Calculations on the (010) surface of β-B2O3 (Cmc21) (6.9 Å film) with HISS yield a calculated bandgap energy of 9.39 eV. Experimentally, bulk B2O3 (α, hexagonal, P3121) has a band gap of 9.0 eV.
Calculations on a neutral lanthanum self-interstitial in La-Ag-Al compound LaAg6Al6 (C2/m, no. 12) (26-atom cell, from the pure elements) with PBEsol yield an E_form of 3.90 eV.